{"formula": "HgP2", "sg": "No. 12", "xc": "HSE", "theoretical electronic band gap [eV]": 0.0}